DFT results

CB$_4$Cl$_6$O (space group R3m, no. 160), +3% shear strain between [0001] and [11-20] / DD-RSH-CAM / computed E$_g$^dir 7.781 eV
C2I4O2Pt2 (space group C2/c), at 1 GPa / r2SCAN+rVV10+SOC / computed E$_g$^dir 1.685 eV
CuCsF$_6$ (space group R-3, no. 148), on the lattice of CsAuF6 / HSE06 / computed E$_g$^dir 2.921 eV / direction-averaged hole mass m$_h$ (harmonic mean) 7.379 mₑ
Na2ZrSeO6 (space group R-3), +1% biaxial strain in the (0001) plane / GLLB-SC / computed E$_g$^dir 3.990 eV
Hf$_2$Al$_2$BaO$_8$ (space group P-3, no. 147) / HSE06 / computed E$_g$^dir 5.981 eV / direction-averaged hole mass m$_h$ (harmonic mean) 4.490 mₑ
CdS (space group R-3m) / TASK / computed E$_g$^dir 2.506 eV [measured: CdS (wurtzite, P63mc): band gap 2.45 eV (direct)]
GaCl$_3$ (space group P-1, no. 2), at 2 GPa / HSE06+D3 / computed E$_g$^dir 5.384 eV / median ħω of optical transitions 11.01 eV
Hg$_2$Mg$_2$SSe$_3$ (space group P3m1, no. 156) / r2SCAN / computed E$_g$^dir 0.478 eV
C$_3$H$_3$ClN$_2$O$_3$ (space group P2$_1$/m, no. 11) / r2SCAN+rVV10 / computed E$_g$^dir 3.328 eV
Ag$_2$MgSiSe$_4$ (space group I-42m, no. 121) / CAM-B3LYP / computed E$_g$^dir 4.433 eV
TlAgNa$_2$F$_6$ (space group R3, no. 146) / HSE06 / computed E$_g$^dir 2.980 eV
Na4ZnP2 (space group R-3m), on the lattice of Na4ZnAs2 / HSE06 / computed E$_g$^dir 1.526 eV
Pb$_5$SnS$_3$Te$_3$ (space group Cm, no. 8) / N12 / computed E$_g$^dir 0.644 eV
BaAl2HfO6 (space group P4/mmm) / r2SCAN0 / computed E$_g$^dir 5.032 eV
Cd4SnO5 (space group I4) / r2SCAN / computed E$_g$^dir 2.025 eV
PF$_3$ (space group Ama2, no. 40) / M06-HF / computed E$_g$^dir 13.59 eV
C$_6$H$_6$Ga$_2$F$_2$O$_4$ (space group P-1, no. 2) / ωB97X / computed E$_g$^dir 9.759 eV
BaInCuS3 (space group Cmcm) / HSE06 / computed E$_g$^dir 1.472 eV / median ħω of optical transitions 6.378 eV
Cd2BiPS6 (space group Cmc21) / LDA / computed E$_g$^dir 0.967 eV
Ba2MgB2O6 (space group R-3m) / vdW-DF-cx / computed E$_g$^dir 4.822 eV
Zn$_6$MgSe$_5$Te$_2$ (space group R3m, no. 160), -0.8% biaxial strain in the (0001) plane / HSE06 / computed E$_g$^dir 1.233 eV
ZnHgMgTe$_3$ (space group Imm2, no. 44), +1.8% shear strain between [010] and [001] / vdW-DF-C09 / computed E$_g$^dir 0.793 eV
AgCNSe (space group Pnnm, no. 58), on the lattice of AgCNS / r2SCAN / computed E$_g$^dir 2.464 eV
HgCu$_2$GeS$_3$Se (space group Cm, no. 8) / PBEsol (remark: doubtful: the gap is so narrow that the bands may be crossed or inverted) / computed E$_g$^dir 0.073 eV
Al$_3$PAs$_2$ (space group I-4m2, no. 119) / PBEsol / computed E$_g$^dir 1.707 eV
Cd3Hg2STe4 (space group R3m) / HISS / computed E$_g$^dir 0.946 eV / direction-averaged hole mass m$_h$ (harmonic mean) 0.176 mₑ
LiKSO4 (space group I-4), on the lattice of LiAgSO4 / HSE06 / computed E$_g$^dir 7.743 eV
GaAlPAs (space group Pmm2), -3% biaxial strain in the (001) plane / sX-LDA / computed E$_g$^dir 1.841 eV
cubic perovskite TiSnO$_3$, started as Pm-3m / PBE0 / computed E$_g$^dir 2.742 eV
SnTiS$_2$Se$_2$ (space group P-3m1, no. 164) / HSE06+D3(BJ) / computed E$_g$^dir 0.986 eV
MgCa$_5$Te$_5$S (space group Cm, no. 8), +1.5% biaxial strain in the (100) plane, other dimensions held / GW (G₀W₀@r2SCAN) / computed E$_g$^dir 3.514 eV
CdSnO$_2$ (space group P2$_1$/m, no. 11) / HSE06@PBE / computed E$_g$^dir 1.698 eV